DFT results

β-Si3N4(0001) with 6.0 NH2 and 6.0 NH per nm², etch step (*N)2SiF2 + FNO(g) → (*N)SiF3 + *N(NO) (FNO breaking the Si-N back bond; once the site has reacted with 1 HF; the site also has a dative bond to *NH2), 1.50 nm² cell / HSE06-D3(BJ)//r2SCAN+rVV10 (remark: r2SCAN+rVV10 missed its lab check on barriers; a lower path may exist) / activation energy E$_{a}$, referenced to the adsorbed state 0.74 eV / TS energy relative to separated reactants 0.41 eV / reverse activation barrier, E$_{a}$,rev 1.14 eV